Calculated properties

formula; system; method; remark; result
O vacancy near the Al2O3-on-Ge(001) interface after F addition to the defect; interface 1 (upper Ge(001) against Al2O3) + 0.4 Å into a-Al2O3; HISS; "one site in one model; a metastable level in HSE06; includes a wider rearrangement of the stack; the same calculation in HSE06 missed its lab check"; (+1/0) charge transition level above the Ge VBM 0.65 eV
Ge dangling bond (backed by two Ge and one O) with added O near the interface of GeO2 on Ge(001); in the germanium, 0.8 Å away from interface 1; HSE06 hybrid DFT; "one site in one model; a lower structure may be missing; the passivant also bonds to other atoms; includes a wider rearrangement of the stack; its depth differs with its charge; this method missed its lab check"; (+1/-1) charge transition level above the Ge VBM 0.14 eV